Calculated properties

DFT-HSE06 predicts that the (0001) surface of Zr3In (P63/mmc) (10.3 Å film) has a theoretical energy band gap of 0.0 eV.

DFT-PBEsol gives a neutral sulfur vacancy (site 2 of 3) in ordered PbSn2S1.5Se1.5 (P3m1) (36-site supercell) an average outward breathing displacement of the defect's nearest neighbours of -0.092 Å and a maximum host-atom displacement of 0.144 Å.

TM gives NbMoN(100) surface (P4/nmm) (film thickness 10.8 Å) a mean density of states in a window of roughly ±0.2 eV centred on E_F of 0.516 states/eV per atom.

DFT-r2SCAN gives Pd5Bi2 (P-1) a mean density of states in a window of roughly ±0.4 eV centred on E_F of 0.463 states/eV per atom.